DFT results

| compound | symmetry | method | result |
|---|---|---|---|
| orthorhombic SbOF | #62 | r²SCAN+rVV10 | principal component of the electric field gradient at the antimony site -39.7 ×10²¹ V/m²; Sb-site field-gradient asymmetry parameter 0.30; absolute value of eQV_zz/h at the antimony nucleus 521 MHz; highest Sb NQR frequency 154 MHz; principal component of the electric field gradient at the oxygen site -7.43 ×10²¹ V/m²; O-site field-gradient asymmetry parameter 0.61 |
| orthorhombic Sr$_4$RuNbO$_8$ | #65 | r2SCAN | principal component of the electric field gradient at the ruthenium site -17.5 ×10²¹ V/m²; Ru-site field-gradient asymmetry parameter 0.22; absolute value of eQV_zz/h at the ruthenium nucleus 195 MHz; highest Ru NQR frequency 57.8 MHz; principal component of the electric field gradient at the niobium site 3.41 ×10²¹ V/m²; Nb-site field-gradient asymmetry parameter 0.19 |
| monoclinic La$_8$Rh$_2$C | #12 | r2SCAN | principal component of the electric field gradient at the rhodium site -9.29 ×10²¹ V/m²; Rh-site field-gradient asymmetry parameter 0.78; principal component of the electric field gradient at the carbon site -0.18 ×10²¹ V/m²; C-site field-gradient asymmetry parameter 0.85 |
| trigonal InAl$_2$F$_9$ | #150 | r2SCAN | principal component of the electric field gradient at the indium site -6.87 ×10²¹ V/m²; In-site field-gradient asymmetry parameter 0.00; absolute value of eQV_zz/h at the indium nucleus 128 MHz; highest In NQR frequency 21.4 MHz; principal component of the electric field gradient at the aluminum site -0.05 ×10²¹ V/m²; Al-site field-gradient asymmetry parameter 0.00 |
| cubic PbHfO$_3$ | - | r2SCAN | principal component of the electric field gradient at the lead site 0.00 ×10²¹ V/m²; principal component of the electric field gradient at the hafnium site 0.00 ×10²¹ V/m²; principal component of the electric field gradient at the oxygen site -2.24 ×10²¹ V/m²; O-site field-gradient asymmetry parameter 0.00; absolute value of eQV_zz/h at the oxygen nucleus 1.39 MHz; highest O NQR frequency 0.416 MHz |
| orthorhombic Ce$_4$C$_2$Br$_5$ | #71 | r²SCAN+rVV10 | principal component of the electric field gradient at the carbon site -1.99 ×10²¹ V/m²; C-site field-gradient asymmetry parameter 0.13 |
| CsY(SO4)2 | P-3 | r2SCAN | principal component of the electric field gradient at the cesium site 5.26 ×10²¹ V/m²; Cs-site field-gradient asymmetry parameter 0.00; absolute value of eQV_zz/h at the cesium nucleus 0.436 MHz; highest Cs NQR frequency 0.093 MHz; principal component of the electric field gradient at the yttrium site -1.49 ×10²¹ V/m²; Y-site field-gradient asymmetry parameter 0.00 |
| monoclinic CaLaBiFeO$_6$ | #7 | r²SCAN+U | principal component of the electric field gradient at the calcium site -2.51 ×10²¹ V/m²; Ca-site field-gradient asymmetry parameter 0.50; absolute value of eQV_zz/h at the calcium nucleus 2.47 MHz; highest Ca NQR frequency 0.516 MHz; principal component of the electric field gradient at the lanthanum site -13.3 ×10²¹ V/m²; La-site field-gradient asymmetry parameter 0.23 |